Computed values

Compound; Space group; Method; Remark; Result
Hf3TiCN3; I4mm; r2SCAN; -; "phonon contribution to the basal-plane electrical resistivity at 300 K 16.55 μΩ-cm; phonon-limited resistivity along the c axis at 300 K 39.56 μΩ-cm; e-ph coupling constant 0.569; electron mean free path λ (300 K) 5.576 nm"
MgYPtGe2; I-4m2; HSE06; without LO-TO splitting; top zone-centre optical mode 318 cm⁻¹